First-principles data

PBE0-D3(BJ)/SMD//B3LYP-D4 gives the F⁻-assisted reaction Si(OH)₃-OSi(OH)₃ + H2O (aq, Si-O cleavage, SiO₂ cluster model) (extra explicit waters: 3, etchant: 1 M, mechanism: associative) (remark: this method missed its lab check) a Gibbs energy barrier at 25 °C (largest rise from the reactants or any minimum reached first) of 72.0 kJ/mol and a log10 of the Eyring rate per bond in s⁻¹ (25 °C, 1 mol/L of etchant) of 0.2.
r2SCAN on r2SCAN+rVV10 geometries predicts that the adsorbed product of the step O-Hf(C5H5)(NMe2)2* + NH3 → O-Hf(C5H5)(NH2)(NMe2)* + HNMe2 (earlier: HfCp(NMe2)3 binds at O-H and loses NMe2 as HNMe2) on (101) face of alpha-cristobalite SiO₂ carrying 4.9 hydroxyls per square nanometre as single silanols (adsorption density 0.61 nm⁻²) (remark: the product may have lower forms) has a shift of the vacuum level by the adsorbate (relative to the adsorbate-free surface) of -0.73 eV.
transition-state theory on ωB97M-V//PBE0-D3(BJ) gives the gas-phase reaction Si(OMe)4 → SiH(OMe)3 + HCHO (remark: not checked against measurements) a log10 of the high-pressure rate constant in s⁻¹ (200 °C) of -22.8, a log10 of the high-pressure rate constant in s⁻¹ (300 °C) of -16.5 and a log10 of the high-pressure rate constant in s⁻¹ (400 °C) of -12.0.
HSE06 on r2SCAN geometries gives a Zn atom (bonded to 5 O; to 4 O without the defect; 2.61 Å from the defect) at an O vacancy holding two H (charge +2; as one H on metal and a hydroxyl; the missing O was bonded to 2 In, 1 Ga and 1 Zn; nearest metals Ga at 2.0 Å, In at 2.2 Å, Zn at 2.5 Å, In at 2.5 Å and Zn at 3.2 Å) in amorphous InGaZnO₄ (remark: such values missed their lab check; a learned potential made the glass; the sign means little, as η is near 1) a quadrupole coupling C_Q of ⁶⁷Zn of 14.0 MHz.
CCSD(T)//ωB97X-D3(BJ) gives the gas-phase dissociative electron attachment e⁻ + GaH2Me → GaH2 + CH3⁻ (remark: not checked against measurements) a thermochemical threshold energy at 0 K of 3.18 eV.
rev-vdW-DF2 gives the elementary step CH₃NCH₂CHN(CH₂)CH₃* → CH₃NCH₂CH* + CH₃NCH₂* on NiSi(111) with mixed Ni/Si termination a N-C distance in the transition state (breaking bond) of 2.29 Å, a magnitude of the transition state's imaginary frequency (rigid slab) of 259 cm-1, a net Bader charge on the adsorbate in the transition state of -2.38 e and a zero-point correction to the forward barrier of -0.13 eV.
B2GP-PLYP-D3(BJ)//ωB97X-D3(BJ) predicts that the removal of one hydrogen atom from an isolated SiH₂(PH₃) molecule to leave SiH(PH₃) (remark: not checked against measurements) has a bond dissociation energy at 0 K of 3.12 eV.
r2SCAN on r2SCAN+rVV10 geometries predicts that a surface Cu atom (bonded to 9 Cu, and to Hf of the adsorbate; 0.2 Å below the adsorbate-free surface's top heavy atom) beside intact adsorbed HfCl4 on clean Cu(111) (adsorption density 1.14 nm⁻²) has a Bader charge of Cu (ground state) of -0.39 e and a Bader charge of Cu (with the core hole, counting its charge) of 0.07 e.
r2SCAN+rVV10 gives the reaction O-[C3H9Si]* + MoO2Cl2 → O-MoOCl2(O[C3H9Si])* at a full inhibitor layer of (dimethylamino)trimethylsilane (bound by SiMe3(NMe2) + H* → SiC3H9* + C2H7N; 2.0 per nm²), less one molecule per cell, on β-phase Si₃N₄(0001) covered by 6.0 OH and 6.0 NH per nm² (1.50 nm² supercell) (remark: not checked against measurements; an unconfirmed saddle; the slab has a lower form) a transition-state energy (relative to the separated reactants) of 1.70 eV and an activation barrier (from the adsorbed state) of 2.46 eV.
PBE0-D3(BJ) on r2SCAN+rVV10 geometries gives the reaction Si-H + CH3OH → Si-OCH3 + H2 of one molecule with one Si-H bond in Si₄₄N₆₂H₂₆ model of a-SiN:H with 20% hydrogen content (at the bond site of the lowest-energy saddle point identified) (remark: barely checked against measurements; the glass is a bond-switching model; probably about 0.2 eV too low, to judge by coupled cluster on molecules) an activation barrier (from the molecule's lowest state beside the bond) of 1.56 eV.
LDA gives monoclinic (P21/c) Hf0.75Zr0.25O2 with uncompensated vacancies on 4.69% of the O sites (stress-free, one quasi-random Hf24Zr8O61 cell) (remark: not checked against measurements) a shortest edge of the pseudocubic cell of 5.047 Å, a middle edge of the pseudocubic cell of 5.157 Å and a longest edge of the pseudocubic cell of 5.187 Å.
rev-vdW-DF2 with HSE06 band edges gives Hf on Al's site in YAG (Y3Al5O12) (Ia-3d) (on the 16a site with 6 O neighbours at a mean 1.92 Å, with the pure elements as reservoirs) (remark: not checked against measurements) a formation energy with Fermi level in mid gap of -1.12 eV and a most stable charge with Fermi level in mid gap of 1 e.
r2SCAN+rVV10//rev-vdW-DF2 gives NbH3Cp adsorbed on Si-terminated NbSi2(10-12) (remark: the same calculation in rev-vdW-DF2 missed its lab check; the surface itself rearranges) a formation energy (against Nb(s), CH4(g) and H2(g)) of 3.16 eV.
ωB97M-V//ωB97X-D3(BJ) predicts that SF⁺ formation from gas-phase SFBr (e⁻ + SFBr → SF⁺ + Br + 2e⁻) (remark: not checked against measurements) has a thermochemical threshold energy at 0 K of 12.40 eV.
PBEsol predicts that a foreign Si atom on the (110) crystal face of Mo (molybdenum) (Im3̄m) (unreconstructed vicinal (5 4 1̄) surface, steps along [11̄1], terrace width 11.5 Å, one Si per 8.1 Å of step length, Si substituting for a surface-layer Mo atom in the middle of the terrace) (remark: converged only to about 0.04 eV) has a change in the work function from the clean surface's of -0.03 eV.
rev-vdW-DF2//r2SCAN+rVV10 gives the reaction [C6H5N]H* + Mo(NtBu)2(NMe2)2 → [C6H5N]Mo(NtBu)2(NMe2)* + HNMe2 (Mo(NtBu)2(NMe2)2 = bis(tert-butylimido)bis(dimethylamido)molybdenum) at a full inhibitor layer of aniline (bound by aniline + OH* → C6H6N* + H2O; 4.5 per nm²), less one molecule per cell, on amorphous Al2O3 with 7.2 OH per nm² (1.11 nm² cell) (remark: not checked against measurements; one patch of a glass that a learned potential made; the slab has a lower form) a transition-state energy (relative to the separated reactants) of 2.11 eV, a reaction energy (from the separated reactants to the adsorbed products) of 1.75 eV and a reaction energy (from the separated reactants to the separated products) of 1.52 eV.
r2SCAN+rVV10 on rescaled rev-vdW-DF2 geometries predicts that Sn-doped Ta(110) (one substitutional dopant, site 4.6 Å below the surface) (remark: the same calculation in rev-vdW-DF2 missed its lab check on pure metals) has a substitution energy (Sn taken from solid α-Sn, Ta returned to solid Ta) of -0.42 eV.
HSE06-D3(BJ)//r2SCAN+rVV10 gives the reaction H(g) + Cl* → HCl(g) (abstraction by a radical) at a surface C atom at a step's edge on otherwise H-covered 4H-SiC(0001) with bilayer steps (a neighbouring C bears H, 2.62 nm² cell) (remark: r2SCAN+rVV10 missed its lab check on barriers) an activation barrier (from the adsorbed state) of 0.10 eV, a transition-state energy (relative to the separated reactants) of 0.08 eV, a reverse barrier (from the adsorbed products) of 1.52 eV and an overall barrier (largest rise from any state to a later one, desorption included) of 0.20 eV.
LDA gives w-AlN:La with La at 16.7% of cation sites ((0001) film, +3% biaxial strain, one Al₄₀La₈N₄₈ SQS) (remark: not checked against measurements) a lattice constant a of 3.321 Å and a lattice constant c of 5.030 Å.
DLPNO-CCSD(T)/CBS//B3LYP-D4 plus ωB97M-V/SMD solvation gives the aqueous cleavage of the Ge-Si bond of GeH2(SiH3)-SiH3 (a cluster model of SiGe) by F⁻ (3 further explicit waters, etchant at 1 mol/L, direct path with no adduct) (remark: this method missed its lab check) a Gibbs energy of the reactant complex relative to the separated reactants (25 °C) of 39.3 kJ/mol, a Gibbs energy of the first transition state relative to the separated reactants (Ge-F forms, Ge-O forms and Ge-Si breaks, 25 °C) of 184.2 kJ/mol, a Gibbs energy of the intermediate relative to the separated reactants (with the bond broken and a new group on the center, 25 °C) of 182.1 kJ/mol, a Gibbs energy of the second transition state relative to the separated reactants (H transfer, 25 °C) of 187.1 kJ/mol and a Gibbs energy of the product complex relative to the separated reactants (25 °C) of 72.9 kJ/mol.
transition-state theory on rev-vdW-DF2//r2SCAN+rVV10 predicts that the reaction [C5H14NSi]* + Hf(MeCp)2Me(OMe) → Me* + [C5H14NSi]Hf(MeCp)2(OMe)* (Hf(MeCp)2Me(OMe) = methoxo(methyl)bis(methylcyclopentadienyl)hafnium) at a full inhibitor layer of (dimethylamino)trimethylsilane (bound by SiMe3(NMe2) → SiC5H14N* + ½ H2; 1.9 per nm²) on clean Ru(0001) (1.57 nm² periodic slab, gas held at 10 Pa) (remark: not checked against measurements; from a constrained structure, not a true saddle; the product can fall back, so it assumes a further step that takes 1 s; with estimated vibrations) has a log10 of the net rate per site in s⁻¹, ignoring competing reactions (150 °C) of -27.3, a log10 of the net rate per site in s⁻¹, ignoring competing reactions (250 °C) of -23.0 and a log10 of the net rate per site in s⁻¹, ignoring competing reactions (350 °C) of -20.9.
r2SCAN+rVV10 predicts that a surface Si atom (bonded to 3 Si, and to S of the adsorbate; 0.4 Å below the adsorbate-free surface's top heavy atom) beside intact adsorbed COS on p(2×2) asymmetric-dimer reconstruction of clean Si(100) (adsorption density 0.85 nm⁻²) (remark: partly dissociated, with a bond stretched by over 18%) has a bond length Si-Si of 2.35 Å and a bond length Si-S (to the adsorbate) of 2.18 Å.
r2SCAN+rVV10 gives a t-Hf₀.₅Zr₀.₅O₂ (100) slab in vacuum (P42/nmc, 8 cation layers) (orientation given for a 3.6 Å × 3.6 Å × 5.2 Å cell, alternating hafnium and zirconium planes, 1×2 lateral cell, bare surfaces) (remark: not checked against measurements; the film left that phase as it relaxed, and what it became depends on the search) an excess stress per face along the cell's 5.18 Å edge (positive if tensile) of -6.97 N/m, an excess stress per face perpendicular to the cell's 5.18 Å edge (positive if tensile) of 9.73 N/m and a magnitude of the shear excess stress per face along the cell's 5.18 Å edge of 0.03 N/m.
LAK on r2SCAN geometries gives an O atom (bonded to 1 In and 3 Zn; 2.65 Å from the defect) at an O vacancy holding two H (charge 0; as two H on metals; the missing O was bonded to 3 In and 1 Zn; nearest metals In at 2.1 Å, Zn at 2.1 Å, In at 2.2 Å, In at 2.6 Å and Zn at 2.9 Å) in a-In-Zn-O (cation ratio In:Zn = 1:3) (remark: such values missed their lab check; a learned potential made the glass) a quadrupole coupling C_Q of ¹⁷O of 2.62 MHz.
r2SCAN predicts that N_i at the CoSi₂(111)/Ru(0001) CSL interface (Si-terminated CoSi₂) (A = 0.86 nm² per solute, coincidence lattice of 7:13 surface meshes, azimuthal rotation 5.2°, Ru strained by 2% and 2%) (remark: not checked against measurements; an idealized interface, with no sites tried inside the Ru; the conductor would break within itself first) has a free-surface segregation energy from an interstitial site in bulk CoSi2 (negative if bound) (solute on the CoSi2 fracture surface) of -1.22 eV.
PBE0-D3(BJ)//ωB97X-D3(BJ) predicts that the ionizing electron–Au(PF₃) collision yielding PF₃⁺ + Au + 2e in the gas phase (remark: not checked against measurements) has a thermochemical threshold energy at 0 K of 12.00 eV.
B2GP-PLYP-D3(BJ)//ωB97X-D3(BJ) predicts that the gas-phase dissociative ionization e⁻ + Si(NMe2)2(OH) → Si(NMe2)(OH)⁺ + NMe2 + 2 e⁻ (remark: not checked against measurements) has a thermochemical threshold energy at 0 K of 10.03 eV.
optB88-vdW//r2SCAN+rVV10 gives the reaction [C4H10O3P]H* + HfI4 → [C4H10O3P]HfI3* + HI at a full inhibitor layer of butylphosphonic acid (bound by BuPO3H2 → PC4H10O3* + ½ H2; 5.4 per nm²) on clean W(110) (1.48 nm² supercell) (remark: not checked against measurements; from a constrained structure, not a true saddle) a transition-state energy (relative to the separated reactants) of 3.67 eV and an activation barrier (from the adsorbed state) of 4.46 eV.
optB88-vdW//rev-vdW-DF2 predicts that the reaction 13/2 [Al(N(CH3)2)3]2(g) + 12 Ti(CH3)Cl3(g) → Ti3Al(s) + 12 Al(N(CH3)2)2(CH3)(g) + 9 TiCl4(g) + 15/2 HN(CH3)2(g) + 15/2 CH3NCH2(g) (remark: this method missed its lab check, putting depositions too far uphill) has an electronic reaction energy of 24.82 eV, a reaction free energy with each gas at 1 bar (200 °C) of 8.58 eV, a reaction free energy with each gas at 1 bar (300 °C) of 5.40 eV and a reaction free energy with each gas at 1 bar (400 °C) of 2.26 eV.
HSE06 + transition-state theory with a kT/h prefactor predicts that an In dangling bond (back-bonded to two P and one O) near the HfO₂/In-terminated InP(001) interface (0.9 Å into the InP from interface 2, the lower cation-terminated (001) face of InP against HfO2, total charge +1, reaction: In-H + H in a bond of the channel → bare In + H2) (remark: one path at one site in one model; the bonds that change differ from those named; the products have a lower arrangement; not checked against measurements) has a log10 of the zero-point-corrected reverse rate per second (at 125 °C) of -1.5 and a log10 of the zero-point-corrected reverse rate per second (at 400 °C) of 4.6.
ωB97M-V/SMD//B3LYP-D4 predicts that wet-chemical Si-H bond oxidation by aqueous H₂SO₅ in a Si(SiH₃)₃-H cluster representing silicon (3 additional explicit water molecules, 1 M preassociated etchant, single-step oxidation) (remark: this method missed its lab check; B3LYP-D4 and ωB97M-V disagree, so the saddle may be misplaced; probably too high, as this functional overestimates saddles with a long O-O bond) has a gas-phase electronic part of the Gibbs energy barrier at 25 °C of 95.5 kJ/mol, a continuum solvation part of the Gibbs energy barrier at 25 °C of 0.2 kJ/mol, a zero-point part of the Gibbs energy barrier at 25 °C of -5.4 kJ/mol, a thermal enthalpy part of the Gibbs energy barrier at 25 °C of 3.4 kJ/mol and an entropic (-TΔS) part of the Gibbs energy barrier at 25 °C of 45.7 kJ/mol.
a collision-limit estimate on ωB97M-V//PBE0-D3(BJ) gives the gas-phase reaction TiPhCl3 → TiCl3 + Ph (remark: not checked against measurements; unsure, as CCSD(T) disagrees) a log10 of an upper bound on the high-pressure rate constant in s⁻¹ (200 °C) of -7.9, a log10 of an upper bound on the high-pressure rate constant in s⁻¹ (300 °C) of -3.2 and a log10 of an upper bound on the high-pressure rate constant in s⁻¹ (400 °C) of 0.0.